{"formula": "SnZrMg₂S₆", "sg": "R3, no. 146", "xc": "PET-OMat-S (machine-learned potential)", "bulk modulus B0 [GPa]": 67}